Ni-In compound Ni3In4 (C2/m), (110) slab, slab thickness = 11.6 Å by WC -> theoretical energy band gap 0.0 eV
ZrTi3C2S2 (P3m1) by MS-B86bl -> density of states within about 0.2 eV of the Fermi energy 0.234 states/eV per atom
Nb-Sn-Pb compound Nb2SnPb3 (Fdd2) by DFT (r2SCAN) -> formation energy from the elements 0.0 eV atom⁻¹
ordered Cd0.4Zn0.6S0.6Se0.4 (Imm2) by hybrid DFT (HSE06) -> lattice constant a 4.020 angstrom, b 4.037 angstrom, lattice parameter c 28.77 angstrom, density 4.802 g/cm3, mean NN distance 2.437 angstrom, shortest interatomic distance 2.379 angstrom
YIr2B2 (Fddd), (010) surface, 6.9 Å film by mTASK -> density of states within about 0.2 eV of the Fermi energy 0.373 states/eV per atom
cesium tantalum oxide Cs3TaO4 (I-42m) by r2SCAN+D3(BJ)-ATM -> hole conductivity effective mass (directional harmonic mean) 2.530 m_e
LuCoH3 (Cmcm), (100) surface, 5.3 Å film by DFT-PBEsol -> E_vac − EF 3.5 eV
In5PAs2Sb2 (Imm2) by DFT (r2SCAN) -> average volume per atom 30 Å3/atom
Sc-Mo-Al compound ScMo2Al4 (I4/mmm), neutral C in an interstitial position (C_i), 28-atom simulation cell by HSE12s -> density of states within about 0.4 eV of the Fermi energy 0.325 states/eV per atom
tetradymite-type Bi2Te2Se (R-3m) by rVV10 -> theoretical energy separation between the highest filled and lowest empty states 0.104 eV
ScBiS2 (C2/c), (010) surface, 3.6 Å film by DFT-PBEsol (remark: doubtful) -> density of states within about 0.4 eV of the Fermi energy 0.356 states/eV per atom
Ni3Si (Pm-3m), Sb substituting for Si, 1 in 8 by hybrid DFT (HSE06) -> substitution energy 1.1 eV